Calculated properties

| crystal | space group | method | result |
|---|---|---|---|
| CrPd₁₄Au | P4/mmm | DFT-r2SCAN | spontaneous magnetization 0.010 T; spin polarization at the Fermi level 55 % |
| Cs3TlAu6S5 | P31m | r2SCAN+rVV10 | gold 5d band centre (filled states only, valence band top at zero) -3.09 eV; electron occupation of the 3p subshell per sulfur atom 4.8; sulfur 3p band centre (filled states only, valence band top at zero) -2.71 eV |
| Ca₂Ag₂Au₃ | C2/m | DFT-r2SCAN | first-neighbor distance r(Ag–Ag) 2.79 Å; dNN(Ag–Au) 2.80 Å; first-neighbor distance r(Au–Au) 2.87 Å; dNN(Ca–Au) 3.00 Å |
| Pd₃PtB₂ | Pm | DFT-r2SCAN | electronic density of states N(EF) with SO coupling 0.27 per eV per atom |